crystal; symmetry; theory; remark; E_f [eV per atom]
AgPtAu; C2/c; optB88-vdW; doubtful: it includes the strain energy of another functional's geometry; 0.00